DFT results

When the reaction Si-O + H2 → Si-H + H-O of one molecule with one Si-O bond in amorphous Zn2SiO4 network (at one 1.62 Å bond between the attacked Si (bonded to 4 O) and the leaving O (bonded to 1 Si and 2 Zn, at 120° and 141° to the bond), selected for its low transition state) is calculated with r2SCAN+rVV10 (remark: barely checked against measurements; a learned potential made the glass; other bonds change too; probably about 0.2 eV too low, to judge by coupled cluster on molecules; the search is unsure in glasses with a metal; reducing the cations instead may be far more favourable; the attacked bond doesn't fully break), the relative TS energy ΔETS (w.r.t. the gas-phase reactant and guest-free glass) is 1.39 eV and the Ea (from the molecule's lowest state next to the bond) is 0.97 eV.

We ran HSE06-D3(BJ)//r2SCAN+rVV10 on the reaction SiH2(g) → SiH2* (addition to dangling bonds; the Si atom bridges the two sites) at two neighbouring top atoms (bare C and bare C) on otherwise H-passivated C(111) diamond surface (in-plane supercell area 0.88 nm²) (remark: r2SCAN+rVV10 missed its lab check on barriers; a lower path may exist; a spin crossing wasn't calculated; a structure isn't fully relaxed; its electronic state is in doubt) and found that its energy of the transition state above the separated reactants is -2.84 eV.

When the reaction Si-OH + H2S → Si-SH + H2O of one molecule with one Si-OH bond in amorphous SiO2 with one OH group to six Si (modelled as Si36O75H6) (lowest found in a search over such bonds) is calculated with rev-vdW-DF2 on r2SCAN+rVV10 geometries (remark: barely checked against measurements; the glass is a bond-switching model; probably about 0.2 eV too low, to judge by coupled cluster on molecules), the relative TS energy ΔETS (w.r.t. the gas-phase reactant and guest-free glass) is 1.20 eV.

When the reaction Zr-O + HBr → Zr-Br + H-O of one molecule with one Zr-O bond in amorphous ZrO2 (at one 2.18 Å bond picked as typical, with the attacked Zr bonded to 7 O, and the leaving O to 3 Zr at angles of 102° and 103° to the bond) is calculated with PBE0-D3(BJ) on r2SCAN+rVV10 geometries (remark: barely checked against measurements; a learned potential made the glass; other bonds change too; probably about 0.2 eV too low, to judge by coupled cluster on molecules; the search is unsure in glasses with a metal; the attacked bond doesn't fully break), the relative TS energy ΔETS (w.r.t. the gas-phase reactant and guest-free glass) is 3.96 eV and the Ea (from the molecule's lowest state next to the bond) is 0.14 eV.

We ran rev-vdW-DF2 on r2SCAN+rVV10 geometries on the reaction Si-Si + CH3OH → Si-OCH3 + H-Si of one molecule with one Si-Si bond in a-Si:H (10% H, H12Si108 cell) (representative site, bond length 2.36 Å, first shell of attacked Si: 4 Si, first shell of leaving Si: 4 Si at 88°, 102°, 111° to the bond) (remark: barely checked against measurements; a learned potential made the glass; some cells of the glass have a lower form; probably about 0.2 eV too low, to judge by coupled cluster on molecules; the highest of 3 saddles) and found that its relative TS energy ΔETS (w.r.t. the gas-phase reactant and guest-free glass) is 2.83 eV.

When the reaction Ta-O + H2S → Ta-SH + H-O of one molecule with one Ta-O bond in amorphous Ta2O5 network (for one 1.84 Å Ta–O bond chosen for its low-energy transition state, attacked Ta coordinated by 6 O, leaving O by 2 Ta, Ta–O–Ta angle 141°) is calculated with r2SCAN+rVV10 (remark: barely checked against measurements; a learned potential made the glass; other bonds change too; probably about 0.2 eV too low, to judge by coupled cluster on molecules; the search is unsure in glasses with a metal; the attacked bond doesn't fully break; a higher saddle may lie on the way), the relative TS energy ΔETS (w.r.t. the gas-phase reactant and guest-free glass) is 0.74 eV.

When the reaction O-W(NtBu)2(NMe2)* + OH → O-W(NtBu)2(OH)* + NMe2 (ligand's substitution by a radical; following O-H* + W(NtBu)2(NMe2)2 → O-W(NtBu)2(NMe2)* + HNMe2; the grafted W is bonded to one O of the surface) on OH-terminated α-cristobalite SiO2(101), 4.9 single SiOH/nm² (in-plane supercell area 1.63 nm²) is calculated with r2SCAN+rVV10 (remark: not checked against measurements; depends on whether the radical takes a hydrogen bond), the energy of the transition state above the separated reactants is -1.48 eV and the Ea,rev (from adsorbed products) is 0.27 eV.

When the reaction Si-O + H2 → Si-H + H-O of one molecule with one Si-O bond in amorphous SiOₓ with x = 1.75 (modelled as Si40O70) (at one 1.65 Å bond picked for a low transition state, with the attacked Si bonded to 3 O and 1 Si, and the leaving O to 2 Si at an angle of 135° to the bond) is calculated with r2SCAN on r2SCAN+rVV10 geometries (remark: barely checked against measurements; the glass is a bond-switching model; probably about 0.2 eV too low, to judge by coupled cluster on molecules), the relative TS energy ΔETS (w.r.t. the gas-phase reactant and guest-free glass) is 1.99 eV and the Ea (from the molecule's lowest state next to the bond) is 2.01 eV.

We ran RPBE//r2SCAN+rVV10 on the etch step (*NH)2(*O)SiF + HF(g) + NH3(g) → (*NH)2SiF2 + *OH + NH3(g) (HF breaking the Si-O back bond, with NH3 as the proton's relay) on amorphous Si2N2O with surface concentrations [NH2] = 1.7 nm⁻², [OH] = 3.4 nm⁻² and [NH] = 3.4 nm⁻² (1.18 nm² cell, at the silicon atom that initially has bonds of 1.59 Å to fluorine, 1.64 Å to oxygen and 1.69 and 1.71 Å to nitrogen and loses the 1.64 Å bond) (remark: r2SCAN+rVV10 missed its lab check on barriers; its edge-sharing tetrahedra may be unusually reactive; one patch of a glass that a learned potential made; one site of one small amorphous model; the surface is metastable, as it has a lower form) and found that its ΔETS vs. isolated reactants is 0.65 eV and its Ea,rev (from adsorbed products) is 0.91 eV.

We ran r2SCAN on r2SCAN+rVV10 geometries on the reaction Hf-O + NH3 → Hf-NH2 + H-O of one molecule with one Hf-O bond in amorphous Hf2Si2O5N2 network (at one 1.89 Å bond picked as typical, with the attacked Hf bonded to 3 O and 2 N, and the leaving O to 1 Si and 1 Hf at an angle of 157° to the bond) (remark: barely checked against measurements; a learned potential made the glass; probably about 0.2 eV too low, to judge by coupled cluster on molecules; the search is unsure in glasses with a metal; the attacked bond doesn't fully break) and found that its relative TS energy ΔETS (w.r.t. the gas-phase reactant and guest-free glass) is 2.12 eV and its Ea (from the molecule's lowest state next to the bond) is 2.47 eV.

When the reaction Ca-O + NH3 → Ca-NH2 + H-O of one molecule with one Ca-O bond in amorphous CaMgSi2O6 network (bond length 2.36 Å (representative site), attacked Ca bonded to 6 O, leaving O bonded to 1 Si, 1 Mg and 1 Ca, angles to the bond 104° and 129°) is calculated with PBE0-D3(BJ) on r2SCAN+rVV10 geometries (remark: barely checked against measurements; a learned potential made the glass; other bonds change too; probably about 0.2 eV too low, to judge by coupled cluster on molecules; the search is unsure in glasses with a metal; the attacked bond doesn't fully break), the relative TS energy ΔETS (w.r.t. the gas-phase reactant and guest-free glass) is 1.95 eV.

We ran rev-vdW-DF2//r2SCAN+rVV10 on the etch step (*Ge)(*Si)GeCl2 + Cl(g) → (*Si)GeCl3 + *Ge• (Cl• breaking the Ge-Ge back bond; once the site has reacted with 1 Cl2) on Si0.5Ge0.5(100)-(2×1), with one Cl on each dimer atom (at a site where one Ge atom starts bonded to Cl at 2.18, Cl at 2.27, Si at 2.44, Ge at 2.53 Å, 1.22 nm² cell) (remark: r2SCAN+rVV10 missed its lab check on barriers; includes the strain of a crowded layer; one random arrangement of the alloy; semilocal DFT tends to lower or remove radicals' barriers; the saddle may be that of another motion; without the halogen atom's spin-orbit coupling) and found that its ΔETS (relative to the separated reactants) is -0.46 eV.